Formula	Symmetry	System	Theory	Remark	Result
InGa2N2As	P3m1	+3.6% biaxial strain in the (10-10) plane	r²SCAN	-	unit cell dimension c 9.167 angstrom; mass per unit volume 5.829 g/cm³; average nearest-neighbor distance ⟨dNN⟩ 2.067 angstrom; min. N–1NN distance 1.960 angstrom; maximum first-shell bond length around nitrogen 2.210 angstrom; εzz (z normal to the (10-10) plane) -2.752 %
ScBi2S4Br	C2/m	-	PET-MAD-S 1.6 (machine-learned potential)	without LO-TO splitting	highest optical phonon frequency at Γ 292 cm⁻¹
Zr6AlN	R-3	-	HSE06	-	lowest zone-centre optic mode frequency (negative when imaginary) 79.04 cm⁻¹
Nb3S5Se	P3m1	-	r²SCAN+D3(BJ)	without LO-TO splitting	highest optical phonon frequency at Γ 395 cm⁻¹
La2Pt	I4/mcm	-	HSEsol	-	DOS within ~0.2 eV of EF 0.890 states/eV per atom; isotropic shear modulus μ (Hill approximation) 15.56 GPa; VRH-averaged elastic modulus E 42.97 GPa; elastic constant C11 99.54 GPa; elastic constant C12 59.18 GPa; elastic constant C13 42.94 GPa
BaHfP2	C2/m	-	r²SCAN	-	DOS within ~0.4 eV of EF 0.153 states/eV per atom; highest Gamma-point phonon wavenumber of the calculated cell 321.0 cm⁻¹
NbW2C	Cmcm	-	PET-MAD-S 1.6 (machine-learned potential)	-	lowest zone-centre optic mode frequency (negative when imaginary) 83.61 cm⁻¹
Ba4CaTe5	I4/mmm	on the lattice of Sr4CaTe5	RS-DDH	-	calculated direct band gap 2.149 eV
WP	P63/mmc	started as wurtzite	HSE06	-	DOS within ~0.2 eV of EF 0.676 states/eV per atom; average Fermi velocity 4.780 10⁵ m/s
BaCd2PtSi	I4mm	-	PBEsol	-	lowest zone-centre optic mode frequency (negative when imaginary) 71.43 cm⁻¹; e-ph resistivity at 300 K (I ∥ ab) 32.34 uOhm cm; e-ph resistivity at 300 K (I ∥ c) 14.70 uOhm cm; EPC constant λ 0.370; conduction-electron mean free path at 300 K 9.010 nm
Li3PSe4	I-42m	-	r²SCAN+D3(BJ)	-	calculated energy gap 2.35 eV
SnSi5	P3m1	-	MACE-MPA-0 (machine-learned potential)	-	average volume per atom 22.8 Å^3/atom
Rb2K2Au4Se3S	Imm2	-	PBEsol	-	average volume per atom 30.1 Å^3/atom
LaSeO3F	P21/m	-	HISS	-	average volume per atom 19.5 Å^3/atom
LaFeCo2	R-3m	-	vdW-DF-cx	-	average volume per atom 16.8 Å^3/atom
CsRbHBr	R3m	-	r²SCAN+D3(BJ)-ATM	-	calculated energy gap 3.60 eV
Ga6AlAsSb6	Imm2	-0.5% uniaxial strain along [100]	HSE06	-	maximum first-shell bond length around aluminum 2.670 angstrom; ⟨ε⊥⟩ 0.111 %
Mg2PbSiP4	I-4	-	TASK	-	directional harmonic mean hole mass ⟨1/mh*⟩⁻¹ 0.416 m₀
YTiIrZn	F-43m	on the lattice of YScIrZn	LDA	-	DOS within ~0.2 eV of EF 0.857 states/eV per atom; average Fermi velocity 2.555 10⁵ m/s
Ti2Mo2Se5Te3	P3m1	-	vdW-DF-cx	-	DOS within ~0.4 eV of EF 0.400 states/eV per atom
Ca2GeSe4	Ama2	-	SevenNet-0 (machine-learned potential)	-	average volume per atom 27.1 Å^3/atom
Y2ZnGeN4	I-4	-	PBEsol	-	average volume per atom 14.3 Å^3/atom
TaMoAu2	Pmmm	-	PBEsol+DMFT	-	largest persistent d-electron local moment in the paramagnet 0.234 μB; max. d-shell μ_inst 1.789 μB; quasiparticle mass enhancement 1.106
Ag3SnF7	Cm	-	HSE06	-	calculated direct band gap 2.641 eV